Calculated properties

[r2SCAN+rVV10] α-MoB2, neutral B vacancy defect (VB), calculated in a cell of 24 atoms: DOS within ~0.4 eV of EF = 0.435 states/eV per atom
[DFT (PBE)] SnGe5Si2 [P3m1]: DOS within ~0.4 eV of EF = 0.067 states/eV per atom
[DFT (PBEsol)] trigonal Sc2AlRu3 [P-3m1]: DOS within ~0.4 eV of EF = 0.874 states/eV per atom
[DFT (PBEsol)] monoclinic Ta2W2Ge3Si5 [Pm], Al on the Si site (AlSi) (site 4 of 5), dopant: Al, 10%: DOS within ~0.4 eV of EF = 0.270 states/eV per atom
[MS2] trigonal SnSi2Ge3 [P3m1]: DOS within ~0.4 eV of EF = 0.057 states/eV per atom
[MS2] hexagonal ScAl2P3 [P-6m2], Se on the P site (SeP) (next to 6 Al), substituted fraction x = 1/12 (remark: doubtful: the average over energy may be far from the value at the Fermi level itself, and can even change the other way): DOS within ~0.4 eV of EF = 0.176 states/eV per atom
[DFT (PBE)] Ni3SnO4, two-dimensional structure (remark: doubtful): DOS within ~0.4 eV of EF = 0.569 states/eV per atom
[DFT (PBE)] NbVN2 [Pmm2], neutral N vacancy (next to 2 Nb and 4 V), 32-atom cell: DOS within ~0.4 eV of EF = 0.312 states/eV per atom, DOS spin polarization near EF = 7.90 %, net magnetic moment of the simulation cell (spin only) = 0.777 μ_B, largest atomic spin magnetic moment = 0.171 μ_B
[DFT (PBEsol)] C15 LaPt2: DOS within ~0.4 eV of EF = 0.492 states/eV per atom
[DFT (r2SCAN)] B2 PdCu [Pm-3m], Ag substituting for Cu, 1 in 16: DOS within ~0.4 eV of EF = 0.579 states/eV per atom
[DFT (r2SCAN)] Ir3Al [Pm-3m], neutral Al vacancy, 32-atom cell: DOS within ~0.4 eV of EF = 0.889 states/eV per atom
[GFN1-xTB (tight binding)] NbWS4, P on the S site (PS) (next to 1 Nb and 2 W) in a sheet, dopant: P, 12.5%: DOS within ~0.4 eV of EF = 0.716 states/eV per atom